Calculated properties

We ran SOGGA on InAg2CuLa4 [R-3m] and found that its ΔEf is -0.2 eV/atom.
When PdFeAs [P4/nmm] (constrained to the FePdP lattice) is calculated with r²SCAN, the average nearest-neighbour interatomic distance is 2.319 Å and the mean bond length between the As site and its 5 nearest neighbours is 2.312 Å.